First-principles data

MoPd5 (space group Cmmm), neutral vacant palladium site (Vac_Pd) (site 2 of 3), 36-atom cell
functional: r2SCAN
near-Fermi-level density of states (DOS, window half-width ≈ 0.4 eV): 0.876 states/eV per atom

(100) NaLi2CrO4 surface (space group I-42m), 12.5 Å film
functional: r2SCAN
magnetization M: 0.12 μ_B/atom

Nb4GaS8 (space group F-43m), neutral interstitial oxygen atom (O_i), 26-atom cell
functional: LDA
near-Fermi-level density of states (DOS, window half-width ≈ 0.4 eV): 0.363 states/eV per atom

tin ditelluride (SnTe2) (space group Pa-3)
functional: HSE03
remark: doubtful: the average over energy may be far from the value at the Fermi level itself, and can even change the other way
near-Fermi-level density of states (DOS, window half-width ≈ 0.4 eV): 0.344 states/eV per atom